Sr2Zn6Si3 (P-62m) was studied in r2SCAN meta-GGA, where its mean Bader charge (Sr) equals 1.36 e, its mean Bader charge (Zn) equals -0.02 e and its mean Bader charge (Si) equals -0.87 e.
Within r2SCAN meta-GGA, TaZn16 (Cmcm) is found to have a states at the Fermi level of 0.20 per eV per atom.
Within r2SCAN meta-GGA, Zr2Sb (C2/m) is found to have a colour CIELAB (L*) of 77, a colour CIELAB (a*) of -1, a colour CIELAB (b*) of 2 and a colour CIELAB (C*) of 2.
Ac2AuAs2O (C2/m) was studied in r2SCAN meta-GGA, where its electrons per atom (filled shells, Ac 6d) equals 1.6, its band centre from the valence band top (filled shells, Ac 6d) equals -3.65 eV, its electrons per atom (filled shells, Ac 5f) equals 0.4, its band centre from the valence band top (filled shells, Ac 5f) equals -3.42 eV, its electrons per atom (filled shells, Au 5d) equals 9.6 and its band centre from the valence band top (filled shells, Au 5d) equals -5.13 eV.
Within r²SCAN+U shifted to the HSE06 gap, Bi2NiGaO6 (R3) is found to have a refractive index at 589 nm (across c) of 2.58 and a refractive index at 589 nm (along c) of 2.36.
Within r²SCAN + spin-orbit coupling, Cs2PdSb2 (Cmcm) is found to have a valence spin splitting of 0.00 meV, a valence spin splitting coefficient α of 0.00 eV Å, a conduction spin splitting of 0.00 meV and a conduction spin splitting coefficient α of 0.00 eV Å.
YAl2CmO6 (Imm2) was studied in r2SCAN meta-GGA, where its electron mass (along b) equals 2.5 m_e, its electron mass (along a) equals 4.8 m_e and its electron mass (along c) equals 8.4 m_e.
RbP3O8 (P-3) was studied in r2SCAN meta-GGA, where its volume equals 13.0 Å³ per atom.